Computed values

MgWF6 (space group Fm-3m, #225) by LDA => longitudinal speed of sound in a polycrystal 5.573 km/s, transverse speed of sound in a polycrystal 2.674 km/s, elastic Debye temperature 366.3 K
Zr3AgZn2 (space group P4/mmm, #123), under biaxial strain of +0.8% in the (001) plane by rev-vdW-DF2 => calculated band gap 0.0 eV
Hg2CdSeTe2 (space group Cm), on the lattice of Hg2ZnSeTe2 by HSE06 => calculated band gap 0.5 eV
Ti4NiAg (space group P4/mmm, #123), cell parameters taken from Ti4NiCu by PET-OMat-S (machine-learned potential) (remark: without LO-TO splitting) => highest zone-center phonon 335 cm-1
Sn4SSeTe2 (space group R3m, #160), under biaxial strain of +2.4% in the (11-20) plane by r²SCAN (remark: doubtful: the cells may differ in a second way, such as a distortion that only some of them made, so their differences needn't come from the stated change) => lowest optical phonon at the zone centre (negative if imaginary) 27.97 cm⁻¹
ScRuPtSn (space group I-4m2, #119) by GGA-PBEsol => density of states within about 0.2 eV of the Fermi level 0.266 states/eV per atom, mean Fermi velocity 7.359 10⁵ m/s, shear modulus (Hill average) 84.37 GPa, Young's modulus (Hill average) 219.0 GPa, elastic constant C11 267.6 GPa, elastic constant C12 134.7 GPa
AuAgBi4 (space group P4/mmm) by r²SCAN => density of states within about 0.2 eV of the Fermi level 0.325 states/eV per atom
Ta3NbTi2C6 (space group P3m1, #156) by HSE06 => formation energy -0.9 eV/atom
ScCd2BiO6 (space group R3, #146) by r²SCAN => formation energy -1.8 eV/atom
BaSb2Te4 (space group R-3m, #166) by r2SCAN+rVV10 => lowest optical phonon at the zone centre (negative if imaginary) 28.57 cm⁻¹
ordered InTe0.5Se0.5 (space group Cm, #8), +2% uniaxial deformation along [010] by TASK => calculated band gap 1.1 eV
BaSr2NiO4 (space group C2/c, #15), at 5 GPa by r²SCAN => volume 16 Å³/atom
Mg4SSe3 (space group Pm-3m), -0.8% uniaxial strain along [110] by optPBE-vdW => volume 20 Å³/atom
Li2SnO3 (space group Cmmm, #65), -1.2% uniaxial deformation along [100] by LDA => lowest optical phonon at the zone centre (negative if imaginary) 197.2 cm⁻¹
CdHgMn2Te4 (space group P3m1), on the lattice of CdHgZn2Te4 by SCAN => magnetic moment 1.2 μB/atom
RbCdP (space group P-6m2, #187) by PET-OMAD-S (machine-learned potential) => formation energy -0.3 eV/atom